Within LAK, Co3PdSi4 (space group R3) (remark: doubtful: it includes the strain energy of another functional's geometry) is found to have a formation energy from the elements of -0.15 eV per atom.

Within optB88-vdW, Ag6GaSb (space group Pmm2, no. 25) (remark: doubtful: it includes the strain energy of another functional's geometry) is found to have a formation energy from the elements of 0.05 eV per atom.

Within PET-OMat-S (machine-learned potential), AgCrZrS4 (space group P2/m, no. 10) is found to have a formation energy from the elements of -0.93 eV per atom.

CaZnCd2F8 (space group Immm, no. 71) was studied in PBEsol, where its formation energy from the elements equals -2.61 eV per atom.